compound & space group & method & n(Ba 5p) per atom summed over filled states & barycentre of the filled part of the Ba 5p band referenced to the valence band edge E_v [eV] & n(Er 5d) per atom summed over filled states & barycentre of the filled part of the Er 5d band referenced to the valence band edge E_v [eV] & n(Bi 6s) per atom summed over filled states & barycentre of the filled part of the Bi 6s band referenced to the valence band edge E_v [eV] \\
\hline
Ba2ErBiO6 & C2/m & DFT-r2SCAN & 5.9 & -10.46 & 1.4 & -2.13 & 0.9 & -8.17 \\